First-principles data

Compound & System & Theory & Remark & Ionization energy of occupied level 29, counted from the highest, degenerate levels grouped [eV] & Ionization energy of occupied level 30, counted from the highest, degenerate levels grouped [eV] & Ionization energy of occupied level 31, counted from the highest, degenerate levels grouped [eV] & Ionization energy of occupied level 32, counted from the highest, degenerate levels grouped [eV] & Ionization energy of occupied level 33, counted from the highest, degenerate levels grouped [eV] \\
\hline
gaseous SiCl3(hfac) & name: trichloro(hexafluoroacetylacetonato)silane & G0W0@ωB97X-D3(BJ)//ωB97X-D3(BJ) & not checked against measurements & 25.8 & 26.2 & 27.0 & 33.7 & 38.7 \\